optB88-vdW//rev-vdW-DF2 predicts that isomerization of the cyclic adsorbate cyclo[C(CH2CH3)(O)CHCCHCH]* to ring-opened CH3CH2C(O)CHCCHCH* on Ir(211) (remark: not checked against measurements) has a reaction energy for separately adsorbed reactants and products of -0.91 eV.
rev-vdW-DF2//r2SCAN+rVV10 gives the reaction Ru(tmm)(CO)3 → Ru(tmm)(CO)3* (between the inhibitors; Ru(tmm)(CO)3 = tricarbonyl(trimethylenemethane)ruthenium) at a full inhibitor layer of (dimethylamino)trimethylsilane (bound by SiMe3(NMe2) → SiC5H14N* + ½ H2; 2.0 per nm²) on Mo(110) (clean surface) (surface cell area 1.54 nm²) (remark: not checked against measurements; the inhibitors move aside, over an unknown barrier) a reaction energy from the separated reactants to the adsorbed products of -4.23 eV.